DFT results

At the BEEF-vdW level, Cd substituting for Ta (site 2 of 2) in 4Hb-TaS2 (space group P63/mmc) (1 in 12) shows a density of states within about 0.4 eV of the Fermi energy of 0.479 states/eV per atom.
At the r2SCAN level, W substituting for Si in Hf5Si3 (space group P63/mcm) (1 in 12) shows a density of states within about 0.4 eV of the Fermi energy of 0.529 states/eV per atom.
According to r2SCAN+SOC, a neutral carbon vacancy in AgCCa2Ir (space group P4/mmm) (30-atom supercell) has a density of states within about 0.4 eV of the Fermi energy of 0.406 states/eV per atom.
At the HSE06 level, zirconium incorporated on the barium sublattice (site 2 of 2) in Ba3Cu4P4 (space group P-3m1) (on 1 of 9 sublattice sites) shows a density of states within about 0.4 eV of the Fermi energy of 0.273 states/eV per atom.
At the HSE06 level, the neutral magnesium self-interstitial in Mg8SrZn4 (space group C2/m) (26-atom supercell) shows a density of states within about 0.4 eV of the Fermi energy of 0.300 states/eV per atom.
According to TM, chlorine incorporated on the carbon sublattice in AlC2Zr3 MAX phase (on 1 of 12 sublattice sites) has a density of states within about 0.4 eV of the Fermi energy of 0.348 states/eV per atom.
At the r2SCAN+rVV10 level, niobium incorporated on the scandium sublattice in Pt2ScY (space group Fm-3m) (on 1 of 8 sublattice sites) shows a density of states within about 0.4 eV of the Fermi energy of 0.593 states/eV per atom.
At the HSE06 level, W substituting for Sc (12-fold site) in Sc4O (space group Pm-3m) (1 in 32) shows a density of states within about 0.4 eV of the Fermi energy of 1.066 states/eV per atom.